crystal & space group & functional & result \\
\hline
CoIr5 & Amm2 & r2SCAN+SOC & orbital magnetic moment of cobalt with spins along c 0.054 μ_B; orbital magnetic moment of cobalt with spins along the b axis 0.029 μ_B \\
MnHfCl₆ & R-3 & r2SCAN+SOC & orbital magnetic moment of manganese with spins along c 0.004 μ_B; m_orb(Mn) for M ∥ a 0.004 μ_B \\
V₆FeAl & Amm2 & r2SCAN+SOC & orbital magnetic moment of iron with spins along the b axis 0.033 μ_B; m_orb(Fe) for M ∥ a 0.035 μ_B \\
NbVNi & Imma & r2SCAN+SOC & orbital magnetic moment of niobium with spins along the b axis 0.005 μ_B \\
Ru₂MnGa & P4/mmm & r2SCAN+SOC & orbital magnetic moment of ruthenium with spins along c 0.030 μ_B; orbital magnetic moment of manganese with spins along c 0.033 μ_B; m_orb(Mn) for M ∥ a 0.024 μ_B \\
VBSe₃ & R-3 & r2SCAN+SOC & m_orb(Se) for M ∥ a 0.006 μ_B \\
SnReF₆ & Fm-3m & r2SCAN+SOC & Re orbital moment for magnetization along [1 1 −1] -0.204 μ_B; F orbital moment for magnetization along [1 1 −1] 0.007 μ_B; Re orbital moment for magnetization along [1 −1 0] -0.202 μ_B; F orbital moment for magnetization along [1 −1 0] 0.007 μ_B \\
Li₄CrTaO₆ & C2 & r2SCAN+SOC & m_orb(Cr) for M ∥ [1 0 0.13] -0.022 μ_B \\
Y₂FeZnC & P4/mmm & r2SCAN+SOC & m_orb(Fe) for M ∥ a 0.028 μ_B \\
Fe(SeO₄)F & C2/c & r2SCAN+SOC & orbital magnetic moment of iron with spins along the b axis 0.014 μ_B; Fe orbital moment for magnetization along [302] 0.013 μ_B \\
Ca₂MnO₄ & Cmce & r2SCAN+SOC & m_orb(Mn) for M ∥ a -0.015 μ_B; orbital magnetic moment of manganese with spins along c -0.014 μ_B \\
VCo₂Rh & P4/mmm & r2SCAN+SOC & m_orb(Rh) for M ∥ a 0.010 μ_B \\
FePd₉In₂ & P4/mmm & r2SCAN+SOC & orbital magnetic moment of iron with spins along c 0.058 μ_B \\
CaTaNi10 & Pmmm & r2SCAN+SOC & m_orb(Ta) for M ∥ a 0.006 μ_B; orbital magnetic moment of tantalum with spins along c 0.000 μ_B \\
CaVRh₂ & P4/mmm & r2SCAN+SOC & orbital magnetic moment of calcium with spins along c 0.000 μ_B; orbital magnetic moment of vanadium with spins along c -0.020 μ_B; m_orb(Ca) for M ∥ a -0.002 μ_B; m_orb(V) for M ∥ a 0.015 μ_B \\
FeNiP & P-62m & r2SCAN+SOC & orbital magnetic moment of iron with spins along c 0.040 μ_B; m_orb(Fe) for M ∥ a 0.038 μ_B \\
defect chalcopyrite MnGa₂Se₄ & - & r2SCAN+SOC & m_orb(Mn) for M ∥ [0.11 0.34 1] 0.013 μ_B; m_orb(Mn) for M ∥ [1 0.23 −0.05] 0.011 μ_B \\
Co₂Ni₄Zn & C2/m & r2SCAN+SOC & m_orb(Co) for M ∥ [1 0 −0.47] 0.082 μ_B; m_orb(Co) for M ∥ [0.34 0 1] 0.071 μ_B \\
ZrNb3Co8 & P3m1 & r2SCAN+SOC & orbital magnetic moment of zirconium with spins along c -0.024 μ_B; m_orb(Zr) for M ∥ a -0.027 μ_B \\
Hf3TaFe8 & R3m & r2SCAN+SOC & orbital magnetic moment of tantalum with spins along c -0.024 μ_B; m_orb(Ta) for M ∥ a -0.023 μ_B \\
RbLuMnS₃ & Cmcm & r2SCAN+SOC & orbital magnetic moment of manganese with spins along c 0.005 μ_B; m_orb(Mn) for M ∥ [0.19 1 0] 0.010 μ_B \\
La2MnFeO6 & C2/m & r2SCAN+SOC & Mn orbital moment for magnetization along [102] -0.017 μ_B; Fe orbital moment for magnetization along [102] 0.021 μ_B; orbital magnetic moment of manganese with spins along the b axis -0.001 μ_B; orbital magnetic moment of iron with spins along the b axis 0.020 μ_B \\
CsMnS₂ & C2/m & r2SCAN+SOC & m_orb(Mn) for M ∥ [1 0 −0.88] -0.003 μ_B; m_orb(Mn) for M ∥ [0.42 0 1] 0.008 μ_B \\
Rb₃Mn₂Cl₇ & I4/mmm & r2SCAN+SOC & orbital magnetic moment of manganese with spins along c 0.005 μ_B; Mn orbital moment for magnetization along [1 −1 0] 0.005 μ_B \\
Fe₆Ge₂C & P4/mmm & r2SCAN+SOC & orbital magnetic moment of carbon with spins along c 0.005 μ_B \\
Mn4NiIrAl2 & P-4m2 & r2SCAN+SOC & orbital magnetic moment of nickel with spins along c 0.018 μ_B; orbital magnetic moment of iridium with spins along c 0.007 μ_B; m_orb(Ni) for M ∥ a 0.019 μ_B; m_orb(Ir) for M ∥ a 0.008 μ_B \\
HfFe3B2 & P6/mmm & r2SCAN+SOC & orbital magnetic moment of hafnium with spins along c -0.017 μ_B; m_orb(Hf) for M ∥ a -0.038 μ_B; m_orb(B) for M ∥ a -0.004 μ_B \\
Co₃Ir₂ & C2/m & r2SCAN+SOC & Ir orbital moment for magnetization along [1 0 −1] 0.061 μ_B; orbital magnetic moment of iridium with spins along the b axis 0.075 μ_B \\
Co₅Pd & C2/m & r2SCAN+SOC & m_orb(Pd) for M ∥ [1 0 0.21] 0.028 μ_B; m_orb(Pd) for M ∥ [0.22 0 1] 0.025 μ_B \\
CoRu₂Al₃ & P4/mmm & r2SCAN+SOC & m_orb(Co) for M ∥ a 0.033 μ_B; orbital magnetic moment of cobalt with spins along c 0.037 μ_B \\
MnVSb₂O₈ & Cmmm & r2SCAN+SOC & m_orb(Mn) for M ∥ [0.02 1 0] -0.026 μ_B; m_orb(V) for M ∥ [0.02 1 0] -0.035 μ_B; orbital magnetic moment of manganese with spins along c -0.005 μ_B \\
LaCoRhP₂ & I-4m2 & r2SCAN+SOC & orbital magnetic moment of cobalt with spins along c 0.042 μ_B; Co orbital moment for magnetization along [1 −1 0] 0.045 μ_B \\